DFT results

According to rev-vdW-DF2, NbWSe2Te2 [P3m1] (-0.5% biaxial strain in the (0001) plane) has a mean atomic volume of 23.5 Å³ per atom. At the HSE06 level, HfAg2Rb2Te4 [C2/m] (-1% biaxial strain in the (001) plane) shows a computed band gap of 0.41 eV.